First-principles data

Compound & Symmetry & Case & Functional & Remark & Work function change relative to the clean surface [eV] \\
\hline
Cu & Fm$\bar{3}$m & molybdenum impurity atom on the (111) facet, unreconstructed, with the B step (close-packed, with a triangular microfacet), on the vicinal (332) surface with terraces 11.7 Å wide, one Mo per 7.6 Å of step, with Mo in place of a top-layer Cu atom in the terrace's middle & PBEsol & converged only to about 0.04 eV & 0.09 \\
Ni & Fm$\bar{3}$m & cadmium impurity atom on the (111) facet, unreconstructed, with the A step (close-packed, with a square microfacet), on the vicinal (557) surface with terraces 12.0 Å wide, one Cd per 7.3 Å of step, with Cd as an adatom on the terrace, in an fcc hollow & PBEsol & converged only to about 0.04 eV & -0.59 \\
Mo & Im$\bar{3}$m & manganese impurity atom on the (110) facet, unreconstructed, with the step along [1-11], on the vicinal (5 4 -1) surface with terraces 11.5 Å wide, one Mn per 8.1 Å of step, with Mn as an adatom on the terrace & PBEsol & converged only to about 0.04 eV & -0.31 \\